DFT results

Formula	Symmetry	Theory	Result	experimental value
ferrosilite (FeSiO3)	Pbca	r2SCAN+U	band-gap shift per unit pressure -6.6 meV/GPa; theoretical derivative of the band gap with respect to ln V 0.60 eV; theoretical volume deformation potential of the minimum direct band gap 0.60 eV; d(log moment)/d(log volume) 0.02; modulus of hydrostatic compression 90.9 GPa	bulk modulus 100 GPa (orthoferrosilite)
SrGe2F6	C2/c	DFT-r2SCAN	single-crystal elastic constant C46 -1.6 GPa	-